At the r²SCAN level, Pd5Pt6Al (space group Cmmm, #65) shows an unscreened plasma frequency of 5.19 eV, a Fermi velocity v_F (rms) of 3.47 ×10⁵ m/s, a ρλ of 7.58 ×10⁻¹⁶ Ω m², a minimum plasma energy ħω_p of 4.51 eV, a ħω_p (max) of 5.77 eV and a resistivity–mean free path product along the best axis of 6.31 ×10⁻¹⁶ Ω m².
According to r2SCAN+rVV10, KTaBr3Cl3 (space group R3m, #160) has an energy above the convex hull of 30 meV atom⁻¹, a cohesive energy of the solid of 3.76 eV atom⁻¹, a density ρ of 3.65 g/cm3 and a spin-orbit-corrected formation energy per atom of -1.553 eV atom⁻¹.
According to r2SCAN+rVV10 shifted to the HSE06 gap, Rb3Au3Cl8 (space group C2/c, #15) has a computed blueshift of the absorption onset from the bandgap of 0.00 eV, a direct optical absorption onset E_onset at 10 μm⁻¹ of 1.12 eV, a coefficient of direct absorption for 589 nm light of 1.3 per μm and a limiting efficiency of a 0.5-micrometre-thick solar cell based on the direct absorption spectrum of 30.7 %.
At the r²SCAN level, UNpFeIr (space group F-43m, #216) shows a DOS at the Fermi level (SOC included) of 0.60 per eV per atom.
At the r²SCAN level, BaMgIrSi (space group P4/nmm, #129) shows a σ_abs/V for a small spherical nanoparticle in water at λ = 400–700 nm of 26 μm²/μm³ and a σ_abs/V for a small spherical nanoparticle in water at λ = 700–1350 nm of 8.2 μm²/μm³.
At the r2SCAN+rVV10 level, FrGdCdSe3 (space group Cmcm, #63) shows a magnetic moment of 0.00 μB per atom.
According to r²SCAN, K2ThGe2O6 (space group C2/m, #12) has a NN Ge–O separation of 1.76 Å, a NN Th–O separation of 2.30 Å and a NN K–O separation of 2.81 Å.
According to r2SCAN+rVV10, Ba2SmInS5 (space group Cmc2_1, #36) has an average Bader charge of Ba of 1.49 e, an average Bader charge of Sm of 1.93 e, an average Bader charge of In of 1.30 e and an average Bader charge of S of -1.24 e.